DFT results

La8Ga7VO24 in P-1
functional: DFT-HSE06
formation energy per atom: -2.9 eV per atom